DFT-r2SCAN predicts that Ca3Zn8Al3 (space group Immm) has a Zn 3d orbital occupancy per atom of 10, a centroid of the occupied Zn 3d PDOS (E$_F$ = 0) of -7.60 eV, an Al 3p orbital occupancy per atom of 3.1 and a centroid of the occupied Al 3p PDOS (E$_F$ = 0) of -3.14 eV. DFT-HSE06 gives Ba$_4$NpN$_5$ (space group No. 79) a calculated band-gap energy of 1.6 eV. r2SCAN+U gives PbCuAs$_2$O$_7$ (space group No. 14) an avg. Bader vol. (Pb) of 21.4 Å3, an avg. Bader vol. (Cu) of 10.5 Å3, an avg. Bader vol. (As) of 7.6 Å3 and an avg. Bader vol. (O) of 15.1 Å3. r2SCAN+U+rVV10 gives K$_2$MnVBr$_6$ (space group No. 14) an effective density of states in the valence band at 300 K of 2.3e+20 cm^-3, an E(VB) − E(VB−1) in the spin channel of the valence-band maximum of 0.00 eV and a depth of the opposite-spin valence-band top below the VBM of 1.46 eV. DFT-r2SCAN gives Sr$_3$Pd$_7$Sn$_2$ (space group No. 166) (remark: metallic, and in good metals electrons carry most of the heat) a ratio of bulk modulus to shear modulus of 2.69, a longitudinal sound velocity v$_L$ of 3.97 km/s, a shear wave velocity of 1.98 km/s, an average acoustic velocity of 2.22 km/s, a Θ$_D$ of 240 K and a minimum lattice thermal conductivity of 0.58 W/m·K. r2SCAN+rVV10 predicts that RbTlMgCl4 (space group P21/m) has an occupied Cl 3p band center relative to the valence band maximum of -1.51 eV. DFT-r2SCAN gives MoRh$_4$Pt$_4$ (space group No. 139) a Mo 4d contribution to N(E$_F$) in states per eV per Mo atom of 0.38, a Rh 4d contribution to N(E$_F$) in states per eV per Rh atom of 1.19 and a Pt 5d contribution to N(E$_F$) in states per eV per Pt atom of 0.68. r2SCAN+rVV10 predicts that HgGaSeBr (space group No. 156) has a hull distance of 69 meV per atom, a cohesive energy per atom of 2.54 eV atom⁻¹, a mass density of 6.20 g/cm3 and a heat of formation with spin-orbit effects included of -0.530 eV atom⁻¹. DFT-r2SCAN gives MnRh$_2$Zn (space group No. 123) a Mn 3d contribution to N(E$_F$) in states per eV per Mn atom of 0.46, a Rh 4d contribution to N(E$_F$) in states per eV per Rh atom of 0.86 and a Zn 3d contribution to N(E$_F$) in states per eV per Zn atom of 0.020. DFT-r2SCAN predicts that Sr$_4$Hf$_3$O$_{10}$ (space group No. 64) has an energy offset between the first and second valence bands of 0.00 eV. DFT-r2SCAN predicts that the 99Ru Mössbauer spectrum of NiRu2 (space group C2/c) has a Ru isomer shift δ (vs. Ru metal) of 0.04 mm/s, an electric quadrupole interaction parameter eQV_zz for ruthenium of -0.24 mm/s, a V$_{zz}$ at the Ru nucleus of -3.05 ×10²¹ V/m² and an asymmetry parameter of the electric field gradient at Ru of 0.43. DFT-r2SCAN predicts that K2Be(SO4)2·2H2O (space group P21/c) has a closest H–O contact distance of 0.98 angstrom, a closest S–O contact distance of 1.46 angstrom, a closest Be–O contact distance of 1.60 angstrom and a closest K–O contact distance of 2.66 angstrom.